Computed values

Compound & Space group & Case & Theory & Result \\
\hline
Ga$_{4}$La$_{3}$Cl & I4/mcm & germanium at the gallium position, 1 out of 16 & PBEsol & D(E) averaged from about 0.4 eV below to about 0.4 eV above E$_{F}$ 0.416 states/eV per atom \\
Co2IrNi3GeSi5 & Pmm2 & - & PBEsol & D(E) averaged from about 0.4 eV below to about 0.4 eV above E$_{F}$ 0.402 states/eV per atom; DOS spin polarization near E$_{F}$ -9.03 %; largest local spin magnetic moment μ$_{spin}$ 0.509 μB; excess enthalpy over a mechanical mixture of Pmm2 Co$_{3}$Ni$_{3}$GeSi$_{5}$ and Pmm2 Ir$_{3}$Ni$_{3}$GeSi$_{5}$ 28.50 meV per atom \\
WVN$_{2}$ & P3m1 & - & vdW-DF-C09 & D(E) averaged from about 0.4 eV below to about 0.4 eV above E$_{F}$ 0.424 states/eV per atom \\
AlZrSr$_{2}$O$_{6}$ & Fm$\bar{3}$m & titanium at the zirconium position, 1 out of 4 & r2SCAN & D(E) averaged from about 0.4 eV below to about 0.4 eV above E$_{F}$ 0.450 states/eV per atom; DOS spin polarization near E$_{F}$ -40.88 %; largest local spin magnetic moment μ$_{spin}$ 0.204 μB \\
CaCu6O8 & Fm-3m & - & LDA & D(E) averaged from about 0.4 eV below to about 0.4 eV above E$_{F}$ 0.500 states/eV per atom \\
ScYAsSe & R3m & - & HSE06 & D(E) averaged from about 0.4 eV below to about 0.4 eV above E$_{F}$ 0.411 states/eV per atom \\
Pb$_{3}$Au & I$\bar{4}$2m & - & r2SCAN & D(E) averaged from about 0.4 eV below to about 0.4 eV above E$_{F}$ 0.465 states/eV per atom \\
Cu$_{2}$Pt$_{3}$Mo & P4/mmm & - & PBEsol & D(E) averaged from about 0.4 eV below to about 0.4 eV above E$_{F}$ 0.660 states/eV per atom \\
Al$_{4}$CuMo & I4/mmm & - & HISS & D(E) averaged from about 0.4 eV below to about 0.4 eV above E$_{F}$ 0.134 states/eV per atom \\
Hf$_{4}$SiN$_{3}$ & P6$_{3}$/mmc & neutral interstitial helium atom, supercell size: 64 atoms & r²SCAN+SOC & D(E) averaged from about 0.4 eV below to about 0.4 eV above E$_{F}$ 0.338 states/eV per atom \\
CuLa$_{2}$Si & R3m & neutral interstitial oxygen atom, supercell size: 32 atoms & HSE06 & D(E) averaged from about 0.4 eV below to about 0.4 eV above E$_{F}$ 0.540 states/eV per atom \\
AlPt$_{7}$ & Fm$\bar{3}$m & neutral platinum vacancy (next to 2 Al and 10 Pt), supercell size: 32 atoms & LDA & D(E) averaged from about 0.4 eV below to about 0.4 eV above E$_{F}$ 0.988 states/eV per atom \\
PtRuNb$_{14}$ & Cmmm & neutral niobium vacancy (site 6 of 6), supercell size: 32 atoms & r2SCAN & D(E) averaged from about 0.4 eV below to about 0.4 eV above E$_{F}$ 0.942 states/eV per atom \\
Hf$_{6}$N$_{2}$O & P$\bar{3}$1m & - & optB88-vdW & D(E) averaged from about 0.4 eV below to about 0.4 eV above E$_{F}$ 0.664 states/eV per atom \\
ordered W$_{0.875}$Mo$_{0.125}$N & P2 & - & r2SCAN & D(E) averaged from about 0.4 eV below to about 0.4 eV above E$_{F}$ 0.498 states/eV per atom \\
Ag$_{4}$PdSr & F$\bar{4}$3m & neutral palladium antisite on the silver site, supercell size: 24 atoms & HSE06 & D(E) averaged from about 0.4 eV below to about 0.4 eV above E$_{F}$ 0.240 states/eV per atom \\
ordered ScSe$_{0.5}$S$_{0.5}$ & P6$_{3}$/mmc & phosphorus at the selenium position, 1 out of 8 & r2SCAN & D(E) averaged from about 0.4 eV below to about 0.4 eV above E$_{F}$ 0.387 states/eV per atom \\
Sc$_{8}$C$_{5}$ & C2/m & zirconium at the scandium position (site 2 of 3), 1 out of 16 & r²SCAN+SOC & D(E) averaged from about 0.4 eV below to about 0.4 eV above E$_{F}$ 0.563 states/eV per atom \\
YbH$_{2}$O$_{2}$Cl & P2$_{1}$/m & - & HSE06 & D(E) averaged from about 0.4 eV below to about 0.4 eV above E$_{F}$ 0.387 states/eV per atom \\
InPtZr$_{6}$ & Pm$\bar{3}$ & hafnium at the zirconium position, 1 out of 24 & HSE06 & D(E) averaged from about 0.4 eV below to about 0.4 eV above E$_{F}$ 0.745 states/eV per atom \\
In$_{4}$Pd$_{2}$Sc$_{3}$ & P3 & hafnium at the scandium position, 1 out of 9 & rMS-RPBEl & D(E) averaged from about 0.4 eV below to about 0.4 eV above E$_{F}$ 0.407 states/eV per atom \\
Co$_{5}$RuTa$_{2}$ & Cmmm & palladium at the ruthenium position, 1 out of 4 & r2SCAN & D(E) averaged from about 0.4 eV below to about 0.4 eV above E$_{F}$ 0.885 states/eV per atom \\
cubic inverse perovskite SnBa$_{3}$N & - & gallium at the tin position, 1 out of 8 & HSE06 & D(E) averaged from about 0.4 eV below to about 0.4 eV above E$_{F}$ 1.006 states/eV per atom \\
AlCu$_{2}$Pt$_{4}$Ru & P4/mmm & - & r²SCAN+D3(BJ) & D(E) averaged from about 0.4 eV below to about 0.4 eV above E$_{F}$ 0.847 states/eV per atom \\
Pt$_{14}$CoMo & P4/mmm & neutral platinum vacancy (site 3 of 5), supercell size: 32 atoms & r²SCAN+rVV10 & D(E) averaged from about 0.4 eV below to about 0.4 eV above E$_{F}$ 1.110 states/eV per atom; DOS spin polarization near E$_{F}$ -3.99 %; largest local spin magnetic moment μ$_{spin}$ 2.327 μB \\
B2 AlRu & - & rhodium at the ruthenium position, 1 out of 16 & HSE06 & D(E) averaged from about 0.4 eV below to about 0.4 eV above E$_{F}$ 0.564 states/eV per atom \\
ZrPt6Ag & P4/mmm & neutral Pt vacancy (next to 2 Ag, 8 Pt and 2 Zr), 32-atom cell & MS2 & D(E) averaged from about 0.4 eV below to about 0.4 eV above E$_{F}$ 0.752 states/eV per atom \\
Ge$_{2}$Si$_{5}$C & P3m1 & - & vdW-DF2 & D(E) averaged from about 0.4 eV below to about 0.4 eV above E$_{F}$ 0.075 states/eV per atom \\
ZnCu$_{2}$Sc$_{3}$ & P$\bar{3}$m1 & neutral zinc antisite on the copper site (site 1 of 3), supercell size: 36 atoms & r2SCAN & D(E) averaged from about 0.4 eV below to about 0.4 eV above E$_{F}$ 0.732 states/eV per atom \\
Mo$_{3}$V$_{5}$ & P4/mmm & hafnium at the molybdenum position (site 2 of 2), 1 out of 12 & HSE06 & D(E) averaged from about 0.4 eV below to about 0.4 eV above E$_{F}$ 0.928 states/eV per atom \\
BaV2P2 & I4/mmm & As substituting for P, 1 in 10 & r²SCAN+SOC & D(E) averaged from about 0.4 eV below to about 0.4 eV above E$_{F}$ 0.644 states/eV per atom \\
ordered Hf$_{0.5}$Zr$_{0.5}$Ir$_{3}$ & P4/mmm & titanium at the zirconium position, 1 out of 4 & HSE06 & D(E) averaged from about 0.4 eV below to about 0.4 eV above E$_{F}$ 0.514 states/eV per atom \\